Simulation summary

amorphous SiO2 with 4.1 OH per nm², etch step (*O)SiF3 + HF(g) + NH3(g) → *OH + NH3(g) + SiF4(g) (HF breaking the last Si-O back bond, with NH3 as the proton's relay; once the site has reacted with 2 HF), at a site where one Si atom starts bonded to F at 1.57, F at 1.57, F at 1.57, O at 1.59 Å, 1.45 nm² cell
functional: ωB97M-V//r²SCAN+rVV10
remark: not checked against measurements; a proton is already shared or passed in the adsorbed state; a structure isn't fully relaxed; one patch of a glass that a learned potential made; one site of one small amorphous model; the surface is metastable, as it has a lower form
combined adsorption energy of the two reactant molecules before reaction (negative = exothermic): -1.57 eV

(0001) β-Si3N4 bearing 6.0 Si-H bonds and 6.0 NH groups per nm², etch step (*N)2(*NH)SiH + HF(g) + HF(g) → (*N)2SiHF···*NH2 + HF(g) (HF adding across the Si-N back bond (to *NH), with a second HF as the proton's relay), 1.50 nm² cell
functional: rev-vdW-DF2//r²SCAN+rVV10
remark: not checked against measurements
combined adsorption energy E_ads of both molecules in the pre-reaction complex (negative if favourable): -0.98 eV
ΔE_rxn with reactants and products at infinite separation: 0.04 eV
E(adsorbed products) − E(separated reactants): -0.50 eV
desorption energy E_des of the volatile product: 0.53 eV

Si(110), with one H on each top Si atom, etch step (*Si)Si(OH)3 + H2O(g) + NH3(g) → *SiH + NH3(g) + Si(OH)4(g) (H2O breaking the last Si-Si back bond, with NH3 as the proton's relay; once the site has reacted with 2 H2O), 1.25 nm² cell
functional: HSE06-D3(BJ)//r²SCAN+rVV10 with a ωB97M-V cluster correction
remark: not checked against measurements
combined adsorption energy E_ads of both molecules in the pre-reaction complex (negative if favourable): -0.96 eV